{"formula": "ordered Si2.5Ge0.5P4", "sg": "Pm", "xc": "SevenNet-0 (machine-learned potential)", "remark": "without LO-TO splitting", "ω_max(Γ) [cm-1]": 468}
{"formula": "BiTl3Se3", "sg": "R3m", "xc": "PBE", "reciprocal of the direction-averaged inverse hole effective mass [m_0]": 0.886}
{"formula": "PbSnNi3S2", "sg": "R-3m", "case": "+3% biaxial strain parallel to (0001), zero out-of-plane strain", "xc": "PBE", "average DOS within approximately ±0.2 eV of the Fermi level [states/eV per atom]": 0.486, "strain energy per atom [meV/atom]": 13.04, "avg. in-plane stress (+ = tension) [GPa]": 3.686}
{"formula": "ordered Cd0.5Hg0.5Se", "sg": "P3m1", "case": "biaxially strained by -1.5% in the (11-20) plane", "xc": "PBEsol", "lattice strain perpendicular to the (11-20) planes [%]": 1.803}
{"formula": "Mn2PF", "sg": "R-3m", "xc": "PBEsol", "remark": "not the ground state", "D_calc [g/cm^3]": 4.989, "avg. NN distance rNN [Å]": 2.339, "lattice parameter along the a axis [Å]": 3.296, "c-axis lattice parameter [Å]": 16.96, "average distance from the Mn site to its 6 nearest neighbors [Å]": 2.372}
{"formula": "ordered Zr0.25Ti0.75N", "sg": "C2/m", "case": "biaxially strained by +3% in the (010) plane", "xc": "GFN1-xTB (tight binding)", "volume [Å3/atom]": 9.8}
{"formula": "AuAlSb4O12", "sg": "P2/m", "case": "+1.6% biaxial strain in the (010) plane, other dimensions held", "xc": "PBE", "remark": "doubtful", "average DOS within approximately ±0.4 eV of the Fermi level [states/eV per atom]": 0.104}
{"formula": "AlCu", "sg": "P4/mmm", "case": "-1% biaxial strain in the (110) plane", "xc": "PBE", "average DOS within approximately ±0.2 eV of the Fermi level [states/eV per atom]": 0.316, "mean carrier speed at the Fermi energy [10⁵ m/s]": 9.504, "strain energy per atom [meV/atom]": 2.075, "avg. in-plane stress (+ = tension) [GPa]": -2.623}